Computed values

At the PBEsol level, Be substituting for Si in C54 TiSi2 (Fddd) (1 in 24) shows a substitution energy E_sub of 1.37 eV. At the HSE06 level, neutral Te on the W site (Te_W) (next to 6 Te) in orthorhombic WMoSeTe3 (No. 25) (24-atom cell, from the pure elements) (remark: doubtful: it includes the strain energy of another functional's geometry) shows a formation energy of 3.37 eV. According to PBEsol, the (1 0 0) surface plane of tetragonal Ta8Ag (No. 139) (9.6 Å film) has a calculated E_gap of 0.00 eV. According to LDA, tetragonal La2AlGe2 (No. 127) has an electronic density of states near the Fermi level (within about 0.4 eV) of 0.456 states/eV per atom.